Calculated properties

| Compound | Case | Theory | Ionization potential (IP) [eV] |
|---|---|---|---|
| Bi2Sb2TeSe5 | sheet | revPBE+D3(BJ) | 5.58 |